MACE-MPA-0 (machine-learned potential) predicts that RbLiTa2O6 (space group R3m) has a mean atomic volume of 13.2 Å3/atom.

revTPSS gives ordered CdS0.6Se0.4 (space group R3m, rhombohedral) an average electron effective mass of 0.11 m0.